Calculated properties

Within HSE06 hybrid DFT, CdHgTe2 in Pmn21 is found to have an E_mix (ref. CdTe and HgTe, both P42/mnm) of -0.390 meV per atom.